DFT results

Ge, substitutional carbon atom next to a substitutional bismuth atom, at the measured lattice, charge 0, spin 1/2, about C3v symmetry, nucleus: Ge with 4 Ge at 2.45 Å, 8.37 Å from the atom with the most spin, mean of 3 alike by HSE06 → N↑ − N↓ in the atom's Voronoi cell 0.015 electrons, spin-up minus spin-down s occupation in the atom's PAW sphere 0.003 electrons, p-projected spin magnetization within the atom's PAW sphere 0.005 electrons
zinc-blende GaAs (F-43m), As on Ga's site next to a vacancy of Ga, charge 0, spin 1/2, about C1 symmetry, nucleus: As with 4 Ga at 2.45 to 2.47 Å, 4.05 Å from the atom with the most spin by PBEsol on HSE06 geometries (remark: probably depends on the cell's size) → N↑ − N↓ in the atom's Voronoi cell 0.036 electrons
4H-CSi, interstitial molybdenum atom, 4H polytype, charge +2, spin 1, about Cs symmetry, nucleus: Si with 4 C at 1.77 to 2.07 Å and 1 Mo at 2.20 Å, 2.2 Å from the atom with the most spin by DD-PBE0 on HSE06 geometries (remark: the ground state is unsure) → N↑ − N↓ in the atom's Voronoi cell 0.024 electrons
monoclinic HfO2, niobium-on-hafnium substitution next to a lutetium-on-hafnium substitution, charge -1, spin 1/2, about C1 symmetry, nucleus: Hf with 7 O at 2.01 to 2.27 Å, 3.4 Å from the atom with the most spin by PBEsol on HSE06 geometries → N↑ − N↓ in the atom's Voronoi cell 0.011 electrons
hexagonal La2O3, oxygen vacancy next to an aluminum-on-lanthanum substitution, charge -1, spin 1/2, on the O site with 4 La at a mean 2.39 Å, about Cs symmetry, nucleus: La with 7 O at 2.36 to 2.83 Å, 3.79 Å from the atom with the most spin, mean of 2 alike by PBEsol on HSE06 geometries → N↑ − N↓ in the atom's Voronoi cell 0.034 electrons
m-O2Zr, oxygen vacancy next to a chlorine-on-oxygen substitution, charge 0, spin 1/2, on the O site with 3 Zr at a mean 2.09 Å and the O site with 3 Zr at a mean 2.09 Å, about C1 symmetry, nucleus: Zr with 7 O at 2.06 to 2.25 Å, 3.36 Å from the atom with the most spin by r2SCAN on HSE06 geometries → N↑ − N↓ in the atom's Voronoi cell 0.023 electrons
HfSiO4 (I41/amd), F on O's site next to Ti on Hf's site, charge -1, spin 1, about Cs symmetry, nucleus: F with 1 Si at 1.65 Å and 1 Hf at 2.24 Å, part of the defect, 2.75 Å from the atom with the most spin by PBEsol on HSE06 geometries → N↑ − N↓ in the atom's Voronoi cell 0.041 electrons
cubic O3Y2 (Ia-3, cubic), yttrium vacancy next to a hafnium-on-yttrium substitution, charge -1, spin 1/2, on the Y site with 6 O at a mean 2.28 Å and the Y site with 6 O at a mean 2.28 Å, about C1 symmetry, nucleus: Y with 6 O at 2.23 to 2.32 Å, 2.3 Å from the atom with the most spin by DD-PBE0 on HSE06 geometries (remark: this charge is never the stable one) → N↑ − N↓ in the atom's Voronoi cell -0.006 electrons